Simulation summary

compound  symmetry  system  theory  remark  result
Sc6CdIn  P-6m2  zinc dopant on an indium site, 1 in 6  SevenNet-0 (machine-learned potential)  -  ΔE_sub 0.78 eV
CsCl-type CoFe  -  (110) surface plane, 9.9 Å film  LDA  doubtful: it includes the strain energy of another functional's geometry  specific surface energy 3.10 J/m2
Co2Al5  C2/m  (001) surface, 11.9 Å film  LDA  -  specific surface energy 1.37 J/m2
InGaS2  Pmn21  (100) surface, 9.4 Å film  PBE  doubtful: it includes the strain energy of another functional's geometry  specific surface energy 0.48 J/m2